According to r2SCAN + Boltzmann transport with a constant relaxation time, Sc2Pt3Si2 (Pbam) (r2SCAN structure, axes c < a < b) (remark: this method missed its lab check on Hall coefficients for a constant mean free path; the mean Hall coefficient's sign depends on the scattering that is assumed; so anisotropic that a polycrystal's value can lie far from the mean) has an ordinary weak-field Hall coefficient at 295 K (negative if electron-like) (field along a) of 20.2 ×10⁻¹⁰ m³/C, an ordinary weak-field Hall coefficient at 295 K (negative if electron-like) (field along b) of -10.2 ×10⁻¹⁰ m³/C, an ordinary weak-field Hall coefficient at 295 K (negative if electron-like) (field along c) of -6.33 ×10⁻¹⁰ m³/C and an ordinary weak-field Hall coefficient at 295 K (negative if electron-like) (averaged over directions) of 1.20 ×10⁻¹⁰ m³/C.
According to PBEsol + Boltzmann transport with a constant mean free path, FeB-type TiSi (Pnma, orthorhombic) (r2SCAN-relaxed structure, b < c < a) (remark: the same calculation in r2SCAN missed its lab check; a component's sign depends on the scattering that is assumed) has an ordinary weak-field Hall coefficient at 295 K (negative if electron-like) (field along a) of -7.78 ×10⁻¹⁰ m³/C, an ordinary weak-field Hall coefficient at 295 K (negative if electron-like) (field along b) of -19.9 ×10⁻¹⁰ m³/C, an ordinary weak-field Hall coefficient at 295 K (negative if electron-like) (field along c) of 1.50 ×10⁻¹⁰ m³/C and an ordinary weak-field Hall coefficient at 295 K (negative if electron-like) (averaged over directions) of -8.74 ×10⁻¹⁰ m³/C.